Relaxed structures from a DFT study of the reaction Ni(CH2CHCH2)(Cp)* → Ni(CH2CHCH)(Cp)* + H* on Ni-terminated δ-Ni2Si(100) (axes b < a < c) precovered with 4.8 I per nm²

They can include metastable forms and reference structures, such as a clean host or a free molecule. Learned potentials proposed many of the starting structures, and made any amorphous part.

A slab (I5Ni48Si24), relaxed in rev-vdW-DF2 with the first 32 atoms held:
77
Lattice="10.2355 0 0 -0.551 10.2207 0 0 0 25" pbc="T T F"
Ni 0.311 1.679 6
Ni 7.85 4.234 6
Ni 5.154 6.789 6
Ni 2.457 9.344 6
Ni 4.737 0.949 6.646
Ni 2.041 3.504 6.646
Ni 9.58 6.059 6.646
Ni 6.883 8.614 6.646
Si 9.008 0.055 6.872
Si 6.311 2.61 6.872
Si 3.615 5.165 6.872
Si 0.918 7.72 6.872
Si 2.542 1.332 7.232
Si -0.155 3.887 7.232
Si 7.384 6.443 7.232
Si 4.687 8.998 7.232
Ni 8.507 2.226 7.459
Ni 5.81 4.782 7.459
Ni 3.114 7.337 7.459
Ni 0.417 9.892 7.459
Ni 6.777 0.401 8.104
Ni 4.081 2.956 8.104
Ni 1.384 5.511 8.104
Ni 8.923 8.067 8.104
Ni 0.762 2.154 8.508
Ni 8.3 4.709 8.508
Ni 5.604 7.264 8.508
Ni 2.907 9.819 8.508
Ni 9.268 0.329 9.154
Ni 6.571 2.884 9.154
Ni 3.874 5.439 9.154
Ni 1.178 7.994 9.154
Si 4.987 1.219 9.316
Si 9.836 6.323 9.316
Si 7.139 8.885 9.328
Si 2.293 3.77 9.35
Si 8.742 2.464 9.78
Si 6.05 5.026 9.764
Si 3.345 7.589 9.764
Si 0.642 10.139 9.78
Ni 2.771 1.585 9.921
Ni 0.086 4.13 9.921
Ni 7.631 6.696 9.916
Ni 4.928 9.258 9.916
Ni 7.218 0.85 10.579
Ni 4.466 3.409 10.579
Ni 1.815 5.921 10.579
Ni 9.347 8.531 10.579
Ni 0.374 1.745 11.008
Ni 7.923 4.265 11.029
Ni 5.194 6.832 11.03
Ni 2.485 9.419 11.029
Ni 4.689 0.956 11.547
Ni 9.589 6.011 11.547
Ni 2.034 3.497 11.632
Ni 6.858 8.588 11.569
Si 6.287 2.572 11.987
Si 3.599 5.148 12.023
Si 0.881 7.694 11.987
Ni 5.81 4.763 12.195
Si 7.361 6.426 12.22
Ni 3.095 7.336 12.195
Si 4.672 8.974 12.22
Si 8.356 10.168 12.152
Si 2.509 1.331 12.275
Ni 8.488 2.159 12.305
Si -0.154 3.854 12.275
Ni 0.351 9.869 12.305
Ni 6.683 0.35 12.966
Ni 8.877 7.97 12.966
Ni 4.128 2.912 13.059
Ni 1.337 5.556 13.059
I 1.653 0.25 14.662
I 9.048 2.941 14.662
I 5.381 1.385 14.845
I 2.875 4.385 14.82
I -0.255 6.725 14.844
